Compound & Symmetry & System & Method & Remark & ΔE$_{sub}$ [eV] \\
\hline
Heusler FeCo$_2$Ga & - & point defect Re$_{\mathrm{Ga}}$, 1/8 substitution & optPBE-vdW & doubtful: it includes the strain energy of another functional's geometry & 1.71 \\
mullite-type Bi$_2$Fe$_4$O$_9$ & - & point defect Mg$_{\mathrm{Bi}}$, 1/4 substitution & r2SCAN+rVV10 & not the ground state; doubtful: it includes the strain energy of another functional's geometry & -1.43 \\
TiTa$_2$Mo & Immm & point defect Zr$_{\mathrm{Ta}}$, 1/18 substitution & DFT-HSE06 & doubtful: it includes the strain energy of another functional's geometry & 0.62 \\
ZrMoZn$_4$ & F-43m & point defect Nb$_{\mathrm{Mo}}$, 1/4 substitution & DFT-r2SCAN & - & -0.19 \\
L10 CoPt & - & point defect Lu$_{\mathrm{Pt}}$, 1/16 substitution & DFT-HSE06 & - & -0.22 \\
ordered HfS$_{0.5}$Te$_{1.5}$ & Pm & point defect P$_{\mathrm{Te}}$ (site 2 of 3), 1/12 substitution & DFT (LDA) & doubtful: it includes the strain energy of another functional's geometry & 0.65 \\
TaRuCu & I4mm & point defect Pt$_{\mathrm{Ru}}$, 1/9 substitution & optPBE-vdW & doubtful: it includes the strain energy of another functional's geometry & -0.43 \\
Sr3Sn2O7 & Cmcm & Rb substituting for Sr (5-fold site), 1 in 6 & MACE-MPA-0 (machine-learned potential) & - & 4.37 \\
platinum pernitride & Pa-3 & point defect Zr$_{\mathrm{Pt}}$, 1/8 substitution & DFT-r2SCAN & - & -2.45 \\
TiSiC$_2$ & Pmc2$_1$ & vanadium incorporated on the Ti sublattice, 1/8 substitution & DFT-HSE06 & doubtful: it includes the strain energy of another functional's geometry & 1.45 \\
Y$_6$NiSn$_2$ & P-62m & point defect Ge$_{\mathrm{Sn}}$, 1/6 substitution & DFT-r2SCAN & - & 0.09 \\
PtCoO$_2$ delafossite & - & point defect Al$_{\mathrm{Pt}}$, 1/7 substitution & DFT-r2SCAN & - & -2.85 \\